Calculated properties

| formula | system | theory | remark | Rh 3d5/2 core-level binding energy (CLBE, Fermi-level reference, aligned to one measured peak) [eV] | ΔE_B(Rh 3d5/2) relative to the substrate line [eV] |
|---|---|---|---|---|---|
| clean Rh(111) surface | surface Rh atom (bonded to 9 Rh, and to Ti of the adsorbate; level with the adsorbate-free surface's top heavy atom) beside intact adsorbed TiCl4, coverage 1.01 per nm² | PBEsol ΔSCF on r2SCAN+rVV10 geometries | its lab check passed, but had no case like this | 307.32 | 0.10 |